Simulation summary

formula; symmetry; case; functional; result
NiPd5; P4/mmm, #123; -; AM05; net spin moment 0.36 Bohr magnetons per atom
Bi2O6W; Aea2, #41; -1.5% uniaxial strain along [010]; hybrid DFT (HSE06); calculated VBM–CBM gap 3.28 eV